Computed values

Calculations on the reaction Si3H8(g) → SiH(SiH3)2* + H* (dissociative adsorption; SiH(SiH3)2 goes to the Sn atom and H to the Ge atom) at neighbouring atoms of two dimers in one row (bare Ge and bare Sn) on clean germanium (001) surface with a 2×1 reconstruction (surface supercell of 2.56 nm²) with r²SCAN+rVV10 (remark: this method missed its lab check on barriers; a state with two lone dangling bonds may have a lower, spin-polarized form) yield an activation barrier relative to the adsorbed state of 0.71 eV, an E_TS relative to separated reactants of -0.02 eV, a reverse barrier of 1.48 eV and an overall activation energy, largest rise from any state to a later one of 0.71 eV.
Calculations on the reaction O-H* + V(NMe2)4 → O-V(NMe2)3* + HNMe2 (first ligand exchange) on hydroxylated (-111) surface of monoclinic HfO2, bearing 2.3 terminal and 2.3 bridging OH groups per square nanometre (surface supercell of 1.31 nm²) with r²SCAN+rVV10 (remark: this method missed its lab check on barriers; a lower path may exist) yield an activation barrier relative to the adsorbed state of 0.30 eV, an E_TS relative to separated reactants of -1.18 eV and a reverse reaction barrier relative to the adsorbed product state of 0.97 eV.
Calculations on the etch step (*N)2SiF2 + HCl(g) → (*N)SiClF2 + *NH (HCl breaking the Si-N back bond; once the site has reacted with 1 HF; the site also has a dative bond to *NH2) on β-Si3N4(0001) with 6.0 NH2 and 6.0 NH per nm² (1.50 nm² cell) with ωB97M-V//r²SCAN+rVV10 (remark: r2SCAN+rVV10 missed its lab check on barriers; a higher saddle may lie on the way; a lower path may exist) yield an activation barrier relative to the adsorbed state of 2.90 eV, a transition state energy with respect to the separated reactants of 1.99 eV and a reverse barrier of 1.82 eV.
With RPBE//r²SCAN+rVV10, we obtain for the reaction SnH4(g) + H* → SnH3* + H2(g) (exchange with a surface group; the molecule's Sn atom gives one of its own H atoms to the leaving group, and takes the surface's) at a surface Si atom on (111)-oriented Si surface capped with H atoms (simulation cell of area 1.15 nm²) (remark: not checked against measurements) an energy barrier relative to the adsorbed reactants of 1.91 eV, a TS energy relative to isolated reactants of 2.00 eV, a reverse barrier height measured from the adsorbed product state of 2.19 eV and a maximum rise in energy from any state to a later one on the full reaction and desorption profile of 2.00 eV.